Simulation summary

Q: What does r2SCAN give for Ag at an interstitial site (Ag_i) in B4C (#8)?
A: The d_min(Ag–B), q = -1 is 2.01 angstrom.